Computed values

| Compound | System | Theory | Result |
|---|---|---|---|
| rock salt GaN with Zn on 8.33% of the cation sites and Ge on 8.33% of the cation sites | stress-free, one quasi-random Ga40Zn4Ge4N48 cell | r²SCAN+rVV10 | effective coordination number of Ga 5.9; mean bond length of Ga 2.104 Å; effective coordination number of Ge 6.0; mean bond length of Ge 2.033 Å; effective coordination number of Zn 6.0; mean bond length of Zn 2.185 Å |
| GaN:Zn,Hf (8.33 and 8.33 cat%, respectively), layered hexagonal structure with the layers fixed flat | lattice-matched in plane to wurtzite (0001), biaxially strained by +2%, one SQS supercell (Ga<sub>40</sub>Zn<sub>4</sub>Hf<sub>4</sub>N<sub>48</sub>) | r²SCAN+rVV10 | effective coordination number of Ga 3.3; mean bond length of Ga 1.902 Å; effective coordination number of Zn 3.1; mean bond length of Zn 1.959 Å; effective coordination number of Hf 4.2; mean bond length of Hf 2.050 Å |